## amorphous SiO2 with 4.1 OH/nm², bis(ethylcyclopentadienyl)ruthenium adsorbed on a full inhibitor layer of benzotriazole (bound by benzotriazole + OH* → C6H4N3* + H2O; 2.1 per nm²), 1.45 nm² supercell, gas pressure 10 Pa
transition-state theory on ωB97M-V//r2SCAN+rVV10 results
remark: not checked against measurements; one patch of a glass that a learned potential made; the slab has a lower form; with estimated vibrations
log10 of the equilibrium fractional coverage by the intact molecule at 250 °C, ignoring reactions: -3.7